Computed values

Calculations on Hf4PtAg (space group P4/mmm) with GGA-PBEsol yield a computed bandgap of 0.00 eV.